First-principles data

Rh4 Ta1 Zn3 (space group P4/mmm, no. 123), boron in an interstitial position (B<sub>i</sub>) by DFT-r2SCAN → binding energy of an extra boron atom to the host lattice -1.58 eV, relaxation volume Ω<sub>rel</sub> of an interstitial boron atom 10.4 Å^3, B-induced change in net cell magnetic moment (one atom added) 0.00 μB
YZrSb (space group I4/mmm) by DFT-r2SCAN → average volume per atom 25 Å³/atom
Mg3 N1 Zr3(110) (space group Fd-3m, no. 227) by r2SCAN+rVV10 → surface energy 1.5 J/m2
C2 La2 Se1 (space group C2/c, no. 15) by DFT-PBEsol → enthalpy of formation -0.9 eV per atom
BaFe2Al9 (space group P6/mmm) by DFT-r2SCAN → net magnetic moment μ 0.0 μB per atom
Zr4Co4Ge7 (space group I4/mmm) by DFT-r2SCAN → enthalpy of formation -0.6 eV per atom
Ti5N2 (space group C2/c) by r2SCAN+rVV10 → enthalpy of formation -1.3 eV per atom
rock salt HgO (space group Fm-3m, no. 225) by DFT-r2SCAN → density 12.56 g/cm³, atomisation energy per atom 1.89 eV per atom, total density of states (TDOS) at E<sub>F</sub> 0.296 per eV per atom [experiment: HgO (Pnma): density 11.14 g/cm³ (293 K, red form), cohesive energy 401.32 kJ/mol (298 K)]
C11b MoSi<sub>2</sub>(110), slab: large by learned potential, on a structure that it relaxed and DFT didn't → E<sub>ads</sub>(N) from an ML potential on its own relaxed geometry without DFT relaxation -1.18 eV, E<sub>ads</sub>(O) from an ML potential on its own relaxed geometry without DFT relaxation -0.76 eV, ΔΔE_ads(N − O) with both relaxation and energies from a machine-learning interatomic potential and no DFT relaxation -0.42 eV
Ge4 Sc2 Ta3(110) (space group P2<sub>1</sub>/c, no. 14) by DFT-r2SCAN → surface energy 2.0 J/m2
Li1 O2 Ta1 (space group P6<sub>3</sub>/mmc, no. 194) by DFT-r2SCAN → equilibrium crystal shape (ECS) elongation 1, flatness of the crystal's equilibrium form 1.51, dominant facet family's share of the equilibrium crystal shape (ECS) area 40 %, mean surface energy of the equilibrium morphology 1.63 J/m2, nanoparticle formation energy (size 5 nm) -2.459 eV per atom, sphericity Ψ of the equilibrium particle shape 0.87
Nb1 W4(12-35) (space group R-3m, no. 166) by DFT-r2SCAN → workfunction 4.1 eV